Computed values

Sb2RuFeO6 (C2/m) (at a pressure of 20 GPa) was studied in DFT (r2SCAN), where its electronic density of states near the Fermi level (within about 0.2 eV) equals 0.333 states/eV per atom and its spin polarization near the Fermi level equals -51.64 %.
Ni3Te2 (P21/m) (+1% biaxial strain in the (001) plane, other dimensions held) was studied in DFT (LDA), where its electronic density of states near the Fermi level (within about 0.2 eV) equals 0.831 states/eV per atom.
Within DFT-PBEsol, a two-dimensional crystal of NbMoTe4 (under an in-plane biaxial strain of +0.5%) is found to have an electronic density of states near the Fermi level (within about 0.2 eV) of 0.378 states/eV per atom.
NbSSe (P63mc) was studied in LDA (VWN), where its electronic density of states near the Fermi level (within about 0.2 eV) equals 0.913 states/eV per atom.
Within revPBE, TaNbVN3 (P3m1) (ε_[0001] = -1.5%, uniaxial) is found to have an electronic density of states near the Fermi level (within about 0.2 eV) of 0.138 states/eV per atom.
HfTaC2 (P4/mmm) was studied in DFT (r2SCAN), where its electronic density of states near the Fermi level (within about 0.2 eV) equals 0.251 states/eV per atom and its ⟨vF⟩ equals 8.515 10⁵ m/s.
LaCuSi (P6_3/mmc) was studied in DFT-PBEsol (remark: doubtful), where its electronic density of states near the Fermi level (within about 0.2 eV) equals 0.460 states/eV per atom.
InAuCuSn (P3m1) was studied in DFT-PBEsol, where its electronic density of states near the Fermi level (within about 0.2 eV) equals 0.327 states/eV per atom, its ⟨vF⟩ equals 10.68 10⁵ m/s, its isotropically averaged Drude plasma energy equals 7.346 eV, its bare in-plane plasma frequency ωp,ab equals 7.797 eV, its intraband plasma frequency ωp (E ∥ c) equals 6.349 eV and its directionally averaged resistivity–mean free path product equals 10.52 10⁻¹⁶ Ω m².
Within AM05, TiTaW6 (Pmmm) (biaxial ε∥ = +1.6%, (001) plane) is found to have an electronic density of states near the Fermi level (within about 0.2 eV) of 0.535 states/eV per atom.
Pb2GeGa5 (P3m1) was studied in DFT (r2SCAN), where its electronic density of states near the Fermi level (within about 0.2 eV) equals 0.398 states/eV per atom.
AuInAsCl (Pmn2_1) (lattice fixed to that of AuInPCl) was studied in PBE+D3(BJ) (remark: doubtful), where its electronic density of states near the Fermi level (within about 0.2 eV) equals 0.179 states/eV per atom.
C15 ZrV2 (biaxial ε∥ = -2.4%, (001) plane) was studied in AM05, where its electronic density of states near the Fermi level (within about 0.2 eV) equals 1.839 states/eV per atom, its elastic strain energy equals 4.800 meV atom⁻¹ and its mean in-plane stress (negative in compression) equals -2.169 GPa.